First-principles data

Formula & Case & Method & Remark & Thermochemical threshold energy at 0 K [eV] \\
\hline
gas-phase dissociative ionization e⁻ + MoO2H(iPr-amd) → MoO2(iPr-amd)⁺ + H + 2 e⁻ & iPr-amd: N,N'-diisopropylacetamidinato & r2SCAN-D4//ωB97X-D3(BJ) & not checked against measurements & 9.36 \\
gas-phase ion-pair formation e⁻ + MoO(NMe2) → MoO⁻ + NMe2⁺ (rearranged) + e⁻ & - & ωB97M-V//ωB97X-D3(BJ) & not checked against measurements; a ground state's spin is unsure & 8.14 \\
the gas-phase dissociative ionization e⁻ + Pt(MeCp)Me2(NH2) → Pt(MeCp)Me(NH2) + CH3⁺ + 2 e⁻ & - & PBE0-D3(BJ)//ωB97X-D3(BJ) & not checked against measurements & 11.82 \\
gas-phase dissociative ionization e⁻ + As(NH2)(NHtBu)2 → As(NHtBu)2⁺ + NH2 + 2 e⁻ & - & B2GP-PLYP-D3(BJ)//ωB97X-D3(BJ) & not checked against measurements & 8.36 \\
gas-phase dissociative ionization e⁻ + Zr(SiMe3)(OMe)3 → Zr(SiMe3)(OMe)2 + OCH3⁺ (rearranged) + 2 e⁻ & - & ωB97M-V//ωB97X-D3(BJ) & not checked against measurements & 12.34 \\
gas-phase dissociative ionization e⁻ + Sc(NH2)(OiPr)2 → Sc(NH2)(OiPr) + OiPr⁺ (rearranged) + 2 e⁻ & - & B2GP-PLYP-D3(BJ)//ωB97X-D3(BJ) & not checked against measurements & 10.76 \\
gas-phase dissociative electron attachment e⁻ + Ni(Me-amd)2 → Ni(Me-amd) + Me-amd⁻ & Me-amd: N,N'-dimethylacetamidinato & B2GP-PLYP-D3(BJ)//ωB97X-D3(BJ) & not checked against measurements & 1.63 \\
gas-phase dissociative ionization e⁻ + SiMe2(NMe2)2 → SiMe2(NMe2) + NMe2⁺ (rearranged) + 2 e⁻ & - & ωB97M-V//ωB97X-D3(BJ) & not checked against measurements & 9.93 \\
gas-phase dissociative electron attachment e⁻ + Mo(NtBu)(OH) → Mo(NtBu)⁻ + OH & - & CCSD(T)//ωB97X-D3(BJ) & not checked against measurements; some of this molecule's thresholds have a large triples correction & 4.25 \\
gas-phase dissociative ionization e⁻ + CoCp(CO)(py) → CoCp(py) + CO⁺ + 2 e⁻ & py: pyridine & PBE0-D3(BJ)//ωB97X-D3(BJ) & not checked against measurements; the double hybrid and the other functionals disagree; a ground state's spin is unsure & 15.20 \\
ScCl$_{3}$⁻ formation by DEA to ScCl$_{3}$·THF with loss of THF in the gas phase & thf: tetrahydrofuran & B2GP-PLYP-D3(BJ)//ωB97X-D3(BJ) & not checked against measurements & 0.00 \\
gas-phase DEA of SiCl$_{3}$(hmds) with loss of a neutral bis(trimethylsilyl)aminyl radical to give SiCl$_{3}$⁻ & hmds: bis(trimethylsilyl)amido & B2GP-PLYP-D3(BJ)//ωB97X-D3(BJ) & not checked against measurements & 2.07 \\
the gas-phase ion-pair formation e⁻ + Zr(NHMe)(NMe2)3 → Zr(NHMe)(NMe2)2⁺ + NMe2⁻ + e⁻ & - & ωB97M-V//ωB97X-D3(BJ) & not checked against measurements & 8.52 \\
dissociative electron attachment to gas-phase Cr(CO)$_{5}$(PF$_{3}$) forming PF$_{3}$⁻ and Cr(CO)$_{5}$ & - & PBE0-D3(BJ)//ωB97X-D3(BJ) & not checked against measurements & 2.01 \\
gas-phase ion-pair formation e⁻ + LaEt3 → LaEt2⁺ + C2H5⁻ + e⁻ & - & B2GP-PLYP-D3(BJ)//ωB97X-D3(BJ) & not checked against measurements & 7.67 \\
gas-phase dissociative electron attachment e⁻ + B(CH2tBu)Cl2 → BCl2⁻ + CH2tBu & - & CCSD(T)//ωB97X-D3(BJ) & not checked against measurements & 2.97 \\
gas-phase ion-pair formation e⁻ + LaH(OEt)2 → LaH(OEt)⁺ + OEt⁻ + e⁻ & - & ωB97M-V//ωB97X-D3(BJ) & not checked against measurements & 8.27 \\
gas-phase dissociative electron attachment e⁻ + AsCl2(hmds) → AsCl(hmds)⁻ + Cl & hmds: bis(trimethylsilyl)amido & r2SCAN-D4//ωB97X-D3(BJ) & not checked against measurements & 1.75 \\
gas-phase dissociative ionization e⁻ + CoCp(CO)(OH2) → Co(CO)(OH2)⁺ + Cp + 2 e⁻ & - & r2SCAN-D4//ωB97X-D3(BJ) & not checked against measurements; a ground state's spin is unsure & 9.37 \\
the gas-phase dissociative ionization e⁻ + Nb(CF3)Cl4 → NbCl4⁺ + CF3 + 2 e⁻ & - & B2GP-PLYP-D3(BJ)//ωB97X-D3(BJ) & not checked against measurements & 9.16 \\
gas-phase ion-pair formation e⁻ + TaCl(NMe2) → TaCl⁻ + NMe2⁺ (rearranged) + e⁻ & - & B2GP-PLYP-D3(BJ)//ωB97X-D3(BJ) & not checked against measurements; a ground state's spin is unsure & 8.97 \\
the gas-phase dissociative electron attachment e⁻ + Y(NMe2)2(OH) → Y(NMe2)(OH) + NMe2⁻ & - & PBE0-D3(BJ)//ωB97X-D3(BJ) & not checked against measurements & 2.95 \\
gas-phase ion-pair formation e⁻ + PCl2(NEt2) → PCl(NEt2)⁺ + Cl⁻ + e⁻ & - & CCSD(T)//ωB97X-D3(BJ) & not checked against measurements & 6.33 \\
SbH(NiPr$_{2}$) + H⁻ channel of DEA to gaseous SbH$_{2}$(NiPr$_{2}$) & - & B2GP-PLYP-D3(BJ)//ωB97X-D3(BJ) & not checked against measurements & 1.99 \\
gas-phase dissociative ionization e⁻ + SeMe(NEt2) → SeMe + NEt2⁺ (rearranged) + 2 e⁻ & - & ωB97M-V//ωB97X-D3(BJ) & not checked against measurements & 7.04 \\
gas-phase dissociative electron attachment e⁻ + Si(NEtMe)(OMe)2 → Si(NEtMe)(OMe) + OCH3⁻ & - & CCSD(T)//ωB97X-D3(BJ) & not checked against measurements & 1.24 \\
gas-phase ion-pair formation e⁻ + Y(NH2)(NMe2)2 → Y(NH2)(NMe2)⁺ + NMe2⁻ + e⁻ & - & PBE0-D3(BJ)//ωB97X-D3(BJ) & not checked against measurements & 8.31 \\
the gas-phase dissociative electron attachment e⁻ + Co(EtCp)(OH) → Co(EtCp) + OH⁻ & - & ωB97M-V//ωB97X-D3(BJ) & not checked against measurements & 2.53 \\
gas-phase ion-pair formation e⁻ + BH(tBu)2 → B(tBu)2⁺ + H⁻ + e⁻ & - & B2GP-PLYP-D3(BJ)//ωB97X-D3(BJ) & not checked against measurements & 9.23 \\
the gas-phase dissociative ionization e⁻ + Ni(CO)(PMe3) → Ni(CO) + PMe3⁺ + 2 e⁻ & - & CCSD(T)//ωB97X-D3(BJ) & not checked against measurements; some of this molecule's thresholds have a large triples correction & 9.89 \\
the gas-phase dissociative electron attachment e⁻ + GaBr3(OMe2) → GaBr2(OMe2) + Br⁻ & - & CCSD(T)//ωB97X-D3(BJ) & not checked against measurements & 0.55 \\
gas-phase dissociative ionization e⁻ + LaCl2(OtBu) → LaCl(OtBu)⁺ + Cl + 2 e⁻ & - & ωB97M-V//ωB97X-D3(BJ) & not checked against measurements & 10.52 \\